(benzene)(1,3-cyclohexadiene)ruthenium adsorbed on a full inhibitor layer of acetic acid (bound by AcOH → C2H3O2* + ½ H2; 5.6 per nm²) on TiN(100) (clean surface) (surface cell area 1.78 nm²) was studied in transition-state theory on r2SCAN+rVV10 (remark: not checked against measurements; with estimated vibrations), where its log10 of the rate constant for non-dissociative desorption in s⁻¹ at 150 °C equals 12.0.
Within optB88-vdW//rev-vdW-DF2, H–H bond cleavage (H₂* → 2 H*) on Mo(110) at a Cp precoverage of 1.7 per nm² (supercell area of 1.75 nm²) (remark: the same calculation in rev-vdW-DF2 missed its lab check on clean surfaces' barriers; the clean surface's cell may differ in width) is found to have a change in apparent activation energy relative to the clean surface, both measured from the gas phase of 0.02 eV.
Within r2SCAN ΔSCF, the vacancy-P pair (VSi–PSi) in 4H-silicon carbide (4H polytype, charge -3, on the Si site with 4 C at 1.88 to 1.89 Å and the Si site with 4 C at 1.89 to 1.90 Å, atom: P with 4 C at 1.69 to 1.85 Å, part of the defect) (remark: such values missed their lab check, which had only other elements) is found to have a P 2p core-level shift with respect to P_Si in the +1 charge state of -2.00 eV, an initial-state contribution to the P 2p core-level shift relative to substitutional P on the Si site in charge state +1 of -1.99 eV and a final-state contribution to the P 2p core-level shift relative to P on the Si site in charge state +1 of -0.01 eV.
orthorhombic SrZn₅ (Pnma) (structure optimized with r2SCAN, axes chosen so that a > c > b) was studied in r2SCAN + spin-orbit coupling, where its (ρ₀λ)_a, constant mean free path equals 20.1 ×10⁻¹⁶ Ω m², its b-axis ρ₀λ figure of merit in the constant-mean-free-path approximation equals 19.6 ×10⁻¹⁶ Ω m², its ρλ along the c axis at constant λ equals 19.7 ×10⁻¹⁶ Ω m² and its ρλ (constant λ, from direction-averaged σ) equals 19.8 ×10⁻¹⁶ Ω m².